DFT results

| Compound | Symmetry | Method | Remark | Surface energy [J/m²] |
|---|---|---|---|---|
| Tb2Co3Ge5 (121) | Ibam | DFT (PBEsol) | - | 1.5 |
| Cu2BeSnTe4 (211) | I-4 | r2SCAN+rVV10 | may be polar | 0.6 |